Within r²SCAN, Si diffusion along the Σ13 (510)[001] symmetric tilt grain boundary in bcc W (remark: this method missed its lab check; may depend on the cell's width) is found to have a migration energy of the Si–vacancy pair on W sites along [001] of 2.58 eV and an Em(Si_i) along [1-50], interstitial or interstitialcy of 5.48 eV.